DFT results

When the aqueous cleavage of the Si-Ge bond of SiH3-GeH3 (a cluster model of SiGe) by HF (3 further explicit waters, etchant at 1 mol/L, associative path) is calculated with ωB97M-V/SMD//B3LYP-D4 (remark: this method missed its lab check; the change with temperature is unreliable; ωB97M-V's barriers for Ge and SiGe are far above those from measured etch rates), the Gibbs free energy barrier at 80 °C (largest rise from the reactants or any preceding minimum) is 92.2 kJ/mol and the log₁₀(k_TST/s⁻¹) per bond (80 °C, [etchant] = 1 M) is -0.8.
When the band of the rock of CH3 bonded to N (the 2nd highest in wavenumber of 3 such; 3 modes per cell) at the reacting site after the step Si-H* + Hf(NMe2)4 → Si-Hf(NMe2)3* + HNMe2 on Si0.5Ge0.5(100)-(2×1), with one H on each dimer atom (1.2 nm² cell) is calculated with rev-vdW-DF2 (remark: one random arrangement of the alloy; the product may have lower forms), the intensity-weighted centroid of the harmonic frequencies is 1112 cm⁻¹.
When a surface Ga atom (bonded to 3 O, and to F of the adsorbate; 1.1 Å below the adsorbate-free surface's top heavy atom) beside intact adsorbed MoF6 on bare, unpassivated amorphous InGaZnO4 (areal coverage of 0.86 per square nanometer) is calculated with r2SCAN+rVV10 (remark: one small patch, and a learned potential made the glass; partly dissociated, with a bond stretched by over 18%; a bond of the surface opens), the shortest Ga-O bond distance is 1.79 Å, the longest Ga–O bond length is 1.88 Å and the distance from surface Ga to the bonded F atom of the adsorbate is 1.83 Å.
We ran rev-vdW-DF2//r2SCAN+rVV10 on WOCl4 adsorbed at the hydroxylated (001) surface of anatase TiO2, with a terminal OH density of 4.7 nm⁻² (undissociated, 0.78 molecules/nm²) (remark: not checked against measurements; the real surface's reconstruction is left out) and found that its E_ads (negative for stable adsorption) is -0.81 eV.
We ran TASK on B20 PtAl (space group P213) (remark: not checked against measurements) and found that its product of bulk resistivity and electron mean free path, ρ₀λ, for constant mean free path is 39.2 ×10⁻¹⁶ Ω m².
When selenium-doped GaAs (F-43m) with a dopant concentration of 8.1×10²⁰ atoms/cm³ (3.7% of the arsenic replaced) (non-SOC calculation, ordered array of neutral impurities, host at its undoped r2SCAN lattice constants) is calculated with r²SCAN (remark: not checked against measurements), the n/N_D is 1.
We ran transition-state theory on r2SCAN+rVV10 on the reaction MoF6 → MoF5* + F* at a full inhibitor layer of bis(dimethylamino)dimethylsilane (bound by SiMe2(NMe2)2 → SiC4H12N* + C2H6N*; 1.3 per nm²), less one molecule per cell, on bare W(110) (1.48 nm² cell, gas at 10 Pa) (remark: not checked against measurements; from a constrained structure, not a true saddle; with estimated vibrations) and found that its common logarithm of the net per-site reaction rate in s⁻¹ at 250 °C, competition from other reactions ignored is 4.2, its common logarithm of the net per-site reaction rate in s⁻¹ at 400 °C, competition from other reactions ignored is 4.1 and its common logarithm of the net per-site reaction rate in s⁻¹ at 550 °C, competition from other reactions ignored is 4.1.
When the reaction NMe2* + H* → HNMe2 (ligand's removal by adsorbed hydrogen; following HNMe2 → NMe2* + H*) on clean Rh(111) (slab model with a 0.99 nm² lateral cell) is calculated with RPBE//r2SCAN+rVV10 (remark: not checked against measurements; its electronic state is in doubt; r2SCAN+rVV10's magnetism here may be an artefact), the reaction energy ΔE_r to the isolated products is 0.01 eV, the ΔE(ads. products), pre-desorption reaction energy is -0.37 eV and the desorption energy of the gaseous product is 0.38 eV.